According to DFT-PBEsol, TiSi (Cmmm) has a density of states within about 0.2 eV of the Fermi level of 0.538 states/eV per atom.

According to DFT-PBE, niobium nitride (NbN) (Fm3̄m, no. 225) has a density of states within about 0.2 eV of the Fermi level of 0.497 states/eV per atom and a mean Fermi velocity of 8.185 10⁵ m/s.

At the PBE+D3 level, barium strontium aluminum germanide (BaSrAl₇Ge) (P4mm, no. 99) (+2% biaxial strain in the (001) plane) shows a density of states within about 0.2 eV of the Fermi level of 0.329 states/eV per atom.

According to DFT-r2SCAN, ordered Sn₀.₃₇₅Ge₀.₆₂₅ (P3m1, no. 156) (+1.5% uniaxial strain along [11-20]) has a density of states within about 0.2 eV of the Fermi level of 0.117 states/eV per atom.

According to DFT (LDA), BaSrCoNiO₅ (Pmmm, no. 47) (at 4 GPa) has a density of states within about 0.2 eV of the Fermi level of 0.755 states/eV per atom, a spin polarisation near the Fermi level of -73.27 % and a largest spin moment on one atom of 1.880 μB.

According to WC, ordered Hf₀.₂₅Ti₀.₇₅Si (Pm, no. 6) (-3% uniaxial strain along [100]) has a density of states within about 0.2 eV of the Fermi level of 0.272 states/eV per atom.

At the DFT-PBE level, ordered Sr₀.₅Ca₀.₅CuSb (P3̄m1, no. 164) (+1% uniaxial strain along [0001]) (remark: doubtful) shows a density of states within about 0.2 eV of the Fermi level of 0.078 states/eV per atom.

According to rVV10, AlBNAs (P3m1, no. 156) has a density of states within about 0.2 eV of the Fermi level of 0.147 states/eV per atom.

At the DFT (LDA) level, Ag (C2/m, no. 12) (+2.4% biaxial strain in the (001) plane, other dimensions held) shows a density of states within about 0.2 eV of the Fermi level of 0.264 states/eV per atom, a mean Fermi velocity of 14.20 10⁵ m/s, an energy relative to the unstrained cell of 15.44 meV/atom and a mean in-plane stress, positive in tension of 5.837 GPa.

At the DFT (LDA) level, CoNiGeSi (P2₁, no. 4) shows a density of states within about 0.2 eV of the Fermi level of 0.478 states/eV per atom.

According to DFT-PBE, ordered TaW₀.₅Mo₀.₅P₂ (P3m1, no. 156) has a density of states within about 0.2 eV of the Fermi level of 0.410 states/eV per atom.

According to rev-vdW-DF2, titanium rhenium telluride (TiReTe₄) (P6̄m2, no. 187) (at 4 GPa) has a density of states within about 0.2 eV of the Fermi level of 0.795 states/eV per atom.